{"compound": "KFeF3", "space_group": "P4/mmm", "method": "DFT (PBEsol)", "magnetic moment [Bohr magnetons per atom]": 0.00}
{"compound": "RbCoS2O8", "space_group": "C2/m", "method": "r2SCAN meta-GGA", "magnetic moment [Bohr magnetons per atom]": 0.00}
{"compound": "K3NaFeCl6", "space_group": "R-3m", "method": "SCAN", "magnetic moment [Bohr magnetons per atom]": 0.36}
{"compound": "SmOs3Pb2", "space_group": "P6/mmm", "system": "at 3 GPa", "method": "r2SCAN meta-GGA", "magnetic moment [Bohr magnetons per atom]": 1.07}
{"compound": "V3NiP2", "space_group": "Pm", "method": "DFT (PBE)", "magnetic moment [Bohr magnetons per atom]": 0.00}
{"compound": "SrP2Cr2O8", "space_group": "P1", "method": "r2SCAN meta-GGA", "magnetic moment [Bohr magnetons per atom]": 0.61}
{"compound": "Yb3YNi4Sb4", "space_group": "P-43m", "system": "at 12 GPa", "method": "r2SCAN meta-GGA", "magnetic moment [Bohr magnetons per atom]": 0.15}
{"compound": "GdMn2Sb2", "space_group": "P-3m1", "system": "at 6 GPa", "method": "DFT (PBE)", "magnetic moment [Bohr magnetons per atom]": 2.56}